DFT results

Within transition-state theory on rev-vdW-DF2//r2SCAN+rVV10, the reaction [C4H9S]* + Ru(dmbd)(CO)3 → [C4H9S]Ru(dmbd)(CO)2* + CO (Ru(dmbd)(CO)3 = tricarbonyl(2,3-dimethylbutadiene)ruthenium) at a full inhibitor layer of butanethiol (bound by BuSH → C4H9S* + ½ H2; 6.1 per nm²) on bare (111) face of copper (1.48 nm² cell, gas at 10 Pa) (remark: not checked against measurements; from a constrained structure, not a true saddle; with estimated vibrations) is found to have a log10 of the surface reaction rate constant relative to the adsorbed state, k in s⁻¹, T = 250 °C of -63.8.

Within HISS, an O vacancy near the interface of amorphous HfO2 on amorphous InGaZnO4 (0.0 Å into the amorphous HfO2 from interface 1, total charge +1, reaction: H in the O vacancy → the vacancy + H on a nearby anion) (remark: one path at one site in one model; an end point may not be fully relaxed; may include a change elsewhere in the stack; more than one step, with one saddle converged; not checked against measurements) is found to have a reverse activation energy of 1.46 eV.

Within PBEsol, germanium-alloyed rutile TiO<sub>2</sub> containing 1 Ge in place of Ti per 8 formula units ((101) film clamped to the lattice of RuO2, space group P-1) (remark: not checked against measurements) is found to have a lowest non-acoustic phonon frequency at the gamma point (24-atom cell, LO-TO splitting omitted) of 66 1/cm and a Gamma-point frequency of the top optical branch (24-atom cell, nonanalytic term omitted) of 814 1/cm.

Within ωB97X-D3(BJ), gaseous GeCl3(NiPr2) (name: trichloro(diisopropylamino)germane) is found to have a largest ∠Cl–Ge–N of 114 °.